Crystal  Space group  Case  Functional  Remark  Result
an isolated pair of neutral H and Ta atoms  -  lowest electronic state found, relative to the separate atoms  scalar-relativistic Hartree-Fock  not checked against measurements; lacks spin-orbit coupling, which matters here  pair interaction energy at an interatomic distance of 0.45 Å 174.1 eV; pair interaction energy at an interatomic distance of 0.5 Å 129.0 eV; pair interaction energy at an interatomic distance of 0.6 Å 73.64 eV; pair interaction energy at an interatomic distance of 0.7 Å 43.59 eV; pair interaction energy at an interatomic distance of 0.8 Å 26.56 eV; pair interaction energy at an interatomic distance of 0.9 Å 16.39 eV
monoclinic hafnium dioxide  P2₁/c  interstitial Ni atom (Niᵢ), charge +1, spin 1/2, about Ci symmetry, nucleus: O with 4 Hf at 2.14 to 2.28 Å, 2.68 Å from the atom with the most spin, mean of 2 alike  DD-PBE0 on HSE06 geometries  -  isotropic part of the ¹⁷O hyperfine tensor 3.48 MHz; b(¹⁷O) in A∥ = a + 2b -0.25 MHz; e²qQ/h for ¹⁷O -0.91 MHz; Voronoi spin population of the atom -0.005 electrons
an extra Cu atom in hydrogenated amorphous silicon nitride (SiN:H) with 20% H  -  charge -1, Fermi level at mid-gap, mean over cells' lowest sites  HSE06 on r2SCAN geometries  not checked against measurements; the glass is a bond-switching model; the guest binds to a flaw of the glass in some cells  incorporation energy relative to an isolated Cu atom -1.28 eV
amorphous mixed oxide of indium, gallium and zinc in the atomic proportions 2:1:2  -  O atom (bonded to 2 Ga and 2 Zn; to 2 Ga and 1 Zn without the defect; 3.73 Å from the defect) at interstitial H (charge -1; as H on metal; nearest metals Ga at 1.7 Å, Ga at 1.8 Å, In at 2.7 Å, Zn at 3.0 Å and Ga at 3.3 Å)  LAK on r2SCAN geometries  such values missed their lab check; a learned potential made the glass; usually not the lowest form at this charge  electric quadrupole coupling constant C_Q of the O-17 nucleus -3.36 MHz
gaseous TaF2  -  -  PBE0-D3(BJ)  a ground state's spin is unsure  dipole moment μ 0.01 D; HOMO energy, E_HOMO -6.04 eV; theoretical E_gap (HOMO-LUMO) 3.34 eV; zero-point vibrational energy (ZPVE) 8.2 kJ mol⁻¹; entropy at 298 K and standard pressure 293 J/(mol K); harmonic wavenumber of the strongest infrared band 648 cm^-1
Si(100)-(2×1), with one H on each dimer atom  -  etch step (*Si)Si(OH)3 + H2O(g) + NH3(g) → *SiH + NH3(g) + Si(OH)4(g) (H2O breaking the last Si-Si back bond, with NH3 as the proton's relay; once the site has reacted with 2 H2O), 1.18 nm² cell  transition-state theory on HSE06-D3(BJ)//r2SCAN+rVV10  r2SCAN+rVV10 missed its lab check on barriers  log10 k_ads→TS (s⁻¹) at 25 °C, adsorbed state as reactant 0.8; log10 k_ads→TS (s⁻¹) at 250 °C, adsorbed state as reactant 5.4; log10 k_ads→TS (s⁻¹) at 600 °C, adsorbed state as reactant 7.8
freestanding ZnO thin film with (0001) orientation and 3 cation layers derived from the wurtzite structure (P63mc)  -  bare, faces named by its polarization as cut  one-shot HSE06 on r2SCAN+rVV10 orbitals and geometries  not checked against measurements; the film left that phase as it relaxed, and what it became depends on the search  surface excess energy per unit area relative to the parent crystal, averaged over both sides 0.914 J/m^2; total energy with respect to the bulk wurtzite structure (space group P63mc) 343.7 meV per cation
gas-phase dissociative ionization e⁻ + Al(vinyl)Cl → AlCl⁺ + C2H3 + 2 e⁻  -  -  PBE0-D3(BJ)//ωB97X-D3(BJ)  not checked against measurements  thermodynamic threshold (T = 0 K) 11.01 eV
O-precovered Ru(0001) (9.8 O per nm²) with adsorbed CHCHCHC  -  lateral cell area: 1.02 nm²  RPBE//rev-vdW-DF2  the same calculation in rev-vdW-DF2 missed its lab check on clean surfaces  ΔE_form (ref. CH₄(g) and H₂(g)) 6.33 eV; ΔE_ads relative to the clean surface (positive = weaker adsorption) 1.77 eV
the reaction Al(CH3)2Cl2* → Al(CH3)2Cl* + Cl* on Al/Co-terminated CoAl(110)  -  -  rev-vdW-DF2  this method puts whole depositions too far uphill; a bond is so stretched that an adsorbate may be little more than its pieces; a pose with a barely broken bond is lower  reaction energy at infinite separation of the adsorbed species 0.13 eV
clean Cu(111)  -  N atom (bonded to 2 C and Si, and to Cu of the surface) of intact adsorbed SiMe3(NMe2), 1.14 nm⁻² coverage  RPBE ΔSCF on r2SCAN+rVV10 geometries  its lab check passed, but had no case like this; the hole is probably overscreened in this small cell  N 1s core-level binding energy relative to EF (calibrated against one experimental peak) 399.03 eV
InGaZnO₄ in a low-density amorphous state at 4.75 g/cm³  -  O atom (bonded to 1 In, 1 Ga and 1 Zn; 3.06 Å from the defect) at interstitial H (charge -1; as a hydroxyl; nearest metals Ga at 2.4 Å, Zn at 2.6 Å, In at 2.6 Å, Ga at 3.0 Å and Ga at 3.1 Å)  LAK on r2SCAN geometries  such values missed their lab check; a learned potential made the glass; metals trap two of the electrons, and in HSE06 such forms are almost never as stable as charge +1; includes a lasting rearrangement of the glass  electric quadrupole coupling constant C_Q of the O-17 nucleus 3.65 MHz
wurtzite gallium mononitride  -  Si–N complex (Si_Ga–Nᵢ), charge 0, Cs symmetry, local vibrational mode: the highest of 11  r²SCAN  -  mode kinetic energy fraction on the defect N 0.65; mode kinetic energy fraction on N at 1.45 Å from the defect's N 0.25; mode kinetic energy fraction on the defect Si 0.09; vibration angle of the defect's N atom with respect to the c-axis 10 deg
bare, unpassivated (110) RuAl  -  C atom (in C2H5; bonded to 2 H and C, and to 2 Ru of the surface) of reacted ZnEt2 (split into C2H5Zn (on Ru) and C2H5 (on Ru)), 1.00 nm⁻² coverage  r2SCAN ΔSCF on r2SCAN+rVV10 geometries  not checked against measurements; other products may be lower  core-level C 1s binding-energy shift (relative to C bonded to 2 H, C and Zn in gaseous ZnEt2, after adding the adsorbate-free surface's work function) -0.03 eV; initial-state part of the C 1s shift (relative to C bonded to 2 H, C and Zn in gaseous ZnEt2, after adding the adsorbate-free surface's work function) 2.94 eV; final-state (screening) part of the C 1s shift (relative to C bonded to 2 H, C and Zn in gaseous ZnEt2, after adding the adsorbate-free surface's work function) -2.97 eV
an isolated pair of neutral N and La atoms  -  lowest electronic state found, relative to the separate atoms  scalar-relativistic ωB97M-V  not checked against measurements  pair interaction energy at an interatomic distance of 0.2 Å 7224.0 eV; pair interaction energy at an interatomic distance of 0.25 Å 4441.6 eV; pair interaction energy at an interatomic distance of 0.3 Å 2926.8 eV; pair interaction energy at an interatomic distance of 0.35 Å 2035.9 eV; pair interaction energy at an interatomic distance of 0.4 Å 1457.6 eV; pair interaction energy at an interatomic distance of 0.45 Å 1056.8 eV
gas-phase dissociative ionization e⁻ + Mo(NtBu)2(NH2)2 → Mo(NtBu)(NH2)2 + NtBu⁺ (rearranged) + 2 e⁻  -  -  ωB97M-V//ωB97X-D3(BJ)  not checked against measurements; a ground state's spin is unsure  thermodynamic threshold (T = 0 K) 10.70 eV